DFT results

According to v2-sregTM, Hf2TaSe2Te4 (space group P3m1, No. 156) has a N(E) within ~0.2 eV of E_F of 0.394 states/eV per atom. According to GGA-PBEsol, Ru5Cu (space group P-6m2, No. 187) has a ρλ figure of merit for basal-plane transport of 4.957 10⁻¹⁶ Ω m², a product of resistivity and electron mean free path along the c direction of 10.49 10⁻¹⁶ Ω m², a Voigt-Reuss-Hill Poisson ratio ν_VRH of 0.281, a polycrystalline longitudinal sound velocity of 6.471 km/s, a transverse sound velocity v_t of the polycrystalline aggregate of 3.570 km/s and a Debye temperature from elastic wave velocities of 501.9 K. According to rMS-RPBEl, Cu2Zn3 (space group P-3m1, No. 164) has a N(E) within ~0.2 eV of E_F of 0.345 states/eV per atom. At the HSE level, TiIrAl5 (space group P4/mmm, No. 123) shows a ΔE_f of -0.63 eV/atom. At the HSE level, VPd2Au (space group P4/mmm) (+1.5% uniaxial strain along [100], other dimensions held) shows a computed bandgap energy of 0.00 eV. At the WC level, LuGaSe2 (space group R-3m, No. 166) (remark: without LO-TO splitting) shows a top zone-centre optical mode of 175 cm^-1. According to RPA@r2SCAN, ZrPtAl (space group P63/mmc, No. 194) has a ΔE_f of -0.99 eV/atom. At the DFT-LDA level, Na2SrSnBr6 (space group R3, No. 146) shows a volume per atom of 30.6 Å3/atom.